At the PBEsol level, In3Ga2Al2As7 (R3m) (-0.5% biaxial strain in the (0001) plane) shows a volume of 24.9 Å³/atom.
According to GLLB-SC, CdO2Sn (No. 129) (under 2 GPa) has a hole mass (harmonic mean over directions) of 0.746 m_e.
At the rev-vdW-DF2 level, Ge2Ru2Th (No. 139) (+1.6% [110] uniaxial strain, lateral dimensions fixed) shows a density of states within about 0.2 eV of the Fermi level of 0.475 states/eV per atom.
At the LDA level, Mo2TaW2 (No. 139) shows a density of states within about 0.2 eV of the Fermi level of 0.389 states/eV per atom.
According to PBE, BaSrHf2O6 (P4/mmm) has a shear modulus (Hill average) of 96.83 GPa, a Young's modulus (Hill average) of 240.9 GPa, a Poisson's ratio (Hill average) of 0.244, a longitudinal speed of sound in a polycrystal of 6.088 km/s and a transverse speed of sound in a polycrystal of 3.542 km/s.
At the PBE level, Cd2SSe (P-4m2) shows a formation energy of -0.65 eV/atom.
According to PBEsol, AlIn2N2Sb (No. 156) has a density of states within about 0.2 eV of the Fermi level of 0.249 states/eV per atom.
At the rev-vdW-DF2 level, Ge4Se3Te (No. 99) shows an electron effective mass of 0.20 m_e.
According to MACE-MPA-0 (machine-learned potential), Fe2GeSi (No. 187) ((0001) in-plane biaxial strain of +3%, no out-of-plane cell relaxation) has an energy relative to the unstrained cell of 26.85 meV/atom and a mean in-plane stress, positive in tension of 9.581 GPa.
At the rev-vdW-DF2 level, Bi3GeSbTe7 (No. 156) shows a lattice constant a of 4.367 Å, a lattice constant c of 24.01 Å, a density of 7.180 g/cm³ and a mean distance to the nearest neighbour of 3.066 Å.
At the PBEsol level, AuIrLi (No. 74) (-3.6% strain applied along the [100] axis) shows a lattice constant a of 4.699 Å, a lattice constant c of 7.918 Å, a density of 12.95 g/cm³, a mean distance to the nearest neighbour of 2.631 Å, a shortest distance from Ir to its first shell of neighbours of 2.349 Å and a longest distance from Ir to its first shell of neighbours of 2.676 Å.
According to PBE, GeN4SiZn2 (No. 4) ((100) in-plane biaxial strain of +4.5%, no out-of-plane cell relaxation) has a mean distance to the nearest neighbour of 1.899 Å, a shortest distance from Ge to its first shell of neighbours of 1.907 Å and a longest distance from Ge to its first shell of neighbours of 1.928 Å.
According to MACE-MPA-0 (machine-learned potential), LiPt2CuO6 (R32) has an elastic constant C44 of 62.54 GPa, a Poisson's ratio (Hill average) of 0.364, a longitudinal speed of sound in a polycrystal of 5.036 km/s, a transverse speed of sound in a polycrystal of 2.330 km/s and an elastic Debye temperature of 356.5 K.
At the r2SCAN level, In3NP2 (No. 156) shows a density of 5.246 g/cm³, a mean distance to the nearest neighbour of 2.362 Å, a lattice constant a of 3.963 Å, a lattice constant c of 9.782 Å and a mean distance from the P site to its 4 nearest neighbours of 2.503 Å.
At the PBEsol level, FeGeSi (No. 65) (biaxially strained by -2% in the (001) plane) shows a volume of 12.6 Å³/atom.
At the PET-MAD-S 1.6 (machine-learned potential) level, 4H-SiC (P63mc) shows an energy relative to the R3m structure of 2.70 meV/atom.
At the r2SCAN level, O5Ti3 (No. 12) (biaxially strained by -1% in the (100) plane) shows an energy relative to the unstrained cell of 2.275 meV/atom and a mean in-plane stress, positive in tension of -3.284 GPa.
According to PBE, GeNi4Si3 (No. 146) (biaxially strained by -1.5% in the (10-10) plane) has a volume of 11.8 Å³/atom.
Experiment gives unstrained ILi (Fm-3m) a static permittivity of 16.85. According to PBEsol, hexagonal ILi ((0001) in-plane biaxial strain of -2.25%, no out-of-plane cell relaxation) has a static dielectric constant of 4.8.
At the rigid-ion Morse (force field) level, Ba3O9SnTi2 (No. 25) (remark: doubtful) shows a volume of 13.2 Å³/atom.
At the r2SCAN level, Ru11Ni (P-6m2) shows a density of states within about 0.4 eV of the Fermi level of 0.882 states/eV per atom.
At the PET-OMAD-S (machine-learned potential) level, cubic NbO3Sr (+2.4% strain applied along the [111] axis) shows an energy relative to the unstrained cell of 3.275 meV/atom and a uniaxial stress, positive in tension of 3.376 GPa.
According to PBEsol, GeSnTe2 (No. 8) (biaxially strained by -1.5% in the (100) plane) has an energy relative to the unstrained cell of 3.681 meV/atom and a mean in-plane stress, positive in tension of -1.238 GPa.
At the PBEsol level, a sheet of MoS2 (-1.2% in-plane biaxial strain) shows a hole mass (harmonic mean over directions) of 0.600 m_e, an energy relative to the unstrained cell of 4.941 meV/atom and a mean in-plane stress, positive in tension of -2.183 N/m.